First-principles data

formula & system & method & remark & result \\
\hline
amorphous In-Ga-O with In:Ga = 1:5 & O atom (bonded to 1 In and 2 Ga; 3.45 Å from the defect) at an O vacancy holding one H (charge +1; as H on metal; the missing O was bonded to 1 In and 2 Ga; nearest metals Ga at 1.7 Å, Ga at 1.8 Å, In at 2.6 Å, Ga at 3.3 Å and In at 3.7 Å) & HSE06 on r2SCAN geometries & such values missed their lab check; a learned potential made the glass & ¹⁷O quadrupole coupling C_Q (eQV_zz/h) 3.90 MHz \\
amorphous In-Ga-O with In:Ga = 2:1 & O atom (bonded to 4 In; 3.64 Å from the defect) at interstitial H (charge -1; as a hydroxyl; nearest metals In at 2.6 Å, In at 2.6 Å, Ga at 2.8 Å, Ga at 2.9 Å and In at 2.9 Å) & r²SCAN & such values missed their lab check; a learned potential made the glass; it may ionize in a larger cell; metals trap two of the electrons, and in HSE06 such forms are almost never as stable as charge +1; includes a lasting rearrangement of the glass & ¹⁷O quadrupole coupling C_Q (eQV_zz/h) -1.68 MHz; η$_{Q}$ 0.61 \\
amorphous In-Zn-O with In:Zn = 5:1 & O atom (bonded to 4 In at 2.09 to 2.18 Å), no defects, quench #3 & LAK on r2SCAN geometries & such values missed their lab check; a learned potential made the glass & ¹⁷O quadrupole coupling C_Q (eQV_zz/h) 1.90 MHz \\
amorphous Ga-Zn-O with Ga:Zn = 2:1 & O atom (bonded to 3 Ga at 1.85 to 2.10 Å), no defects, quench #5 & LAK on r2SCAN geometries & such values missed their lab check; a learned potential made the glass & ¹⁷O quadrupole coupling C_Q (eQV_zz/h) 5.07 MHz \\